First-principles data

- MgAl2O4 spinel (space group Fd-3m), interstitial Ru: DD-RSH-CAM closest ruthenium–oxygen distance, charge state +5 1.87 angstrom, closest ruthenium–oxygen distance, charge state +3 1.99 angstrom, closest ruthenium–oxygen distance, charge state +2 2.05 angstrom, closest ruthenium–oxygen distance, charge state +1 2.06 angstrom, closest ruthenium–oxygen distance, charge state 0 2.04 angstrom, closest ruthenium–oxygen distance, charge state -1 2.07 angstrom